DFT results

| compound | symmetry | case | method | remark | result |
|---|---|---|---|---|---|
| F atom elimination from ReOF3 upon gas-phase electron capture to leave the ReOF2⁻ anion | - | - | B2GP-PLYP-D3(BJ)//ωB97X-D3(BJ) | not checked against measurements; a ground state's spin is unsure | E_th (thermochemical, 0 K) 2.49 eV |
| amorphous InGaZnO4 with a low mass density of 5.24 g cm⁻³ | - | O atom (bonded to 3 In and 1 Zn; 2.67 Å from the defect) at interstitial H (charge -1; as a hydroxyl; nearest metals Ga at 2.4 Å, Zn at 2.8 Å, In at 2.9 Å, Ga at 3.0 Å and Ga at 3.2 Å) | r²SCAN | not checked against measurements; a learned potential made the glass; it may ionize in a larger cell; metals trap two of the electrons, and in HSE06 such forms are almost never as stable as charge +1; includes a lasting rearrangement of the glass; without the cell's charged background, about 0.2 eV higher per unit of positive charge; with the core hole its sign may differ | initial-state chemical shift of the O 1s binding energy from its mean in the defect-free film -0.02 eV; initial-state O 1s core-level binding energy shift relative to the same atom in the defect-free structure -0.01 eV |
| the reaction SiI3* → SiI2* + I* on Si-terminated CoSi2(111) | - | - | r2SCAN+rVV10//rev-vdW-DF2 | the same calculation in rev-vdW-DF2 missed its lab check; the top lies below the separated reactants or products | intrinsic activation energy of the surface step, from the adsorbed reactant -0.03 eV |
| quartz (SiO2) | P3_221, #154 | Pt in an interstitial position, charge -1, spin 1/2, about C1 symmetry, nucleus: O with 2 Si at 1.60 to 1.86 Å and 1 Pt at 2.35 Å, 2.35 Å from the atom with the most spin | HSE06 | this charge is never the stable one | ¹⁷O Fermi contact term -106 MHz; ¹⁷O axial hyperfine parameter b with A∥ = a + 2b -31.3 MHz; nuclear quadrupole coupling constant of ¹⁷O 3.96 MHz; asymmetry parameter η 0.61; Voronoi spin population of the atom 0.186 electrons; s contribution to the site's PAW-sphere spin magnetisation 0.013 electrons |
| gas-phase dissociation Mg(OH)(OtBu)⁻ → Mg(OH) + OtBu⁻ | - | - | ωB97M-V//ωB97X-D3(BJ) | not checked against measurements | E_diss at 0 K 2.68 eV |
| alpha-Al2O3 | - | Hf dopant on an Al site, N↑ − N↓ equivalent to 1 μB at q = 0 and 0 μB at q = -1 | HISS | a lower electronic state was found; such values missed their lab check | Franck–Condon shift d_FC in charge state 0, from the geometry of charge state -1 2.59 eV; Franck–Condon shift d_FC in charge state -1, from the geometry of charge state 0 2.13 eV |
| tetragonal Os2SrP2 | I4/mmm, #139 | r2SCAN-relaxed structure | r2SCAN+SOC | - | average carrier speed at the Fermi level 5.34 ×10⁵ m/s |
| wurtzite GaN | - | Li dopant on a Ga site, N↑ − N↓ equivalent to 3 μB at q = +1 and 2 μB at q = 0 | DD-r2SCAN | the same atoms are lower as another defect; the spin is unsure; the carrier changes its orbital on the way; from an extrapolated curve; such barriers missed their lab check, and real ones can be far lower | ΔE_b for hole capture, q = 0 (classical, from potential energy curves along the configuration coordinate) 0.03 eV; non-radiative hole-capture barrier by Marcus theory, starting from charge state 0 0.03 eV |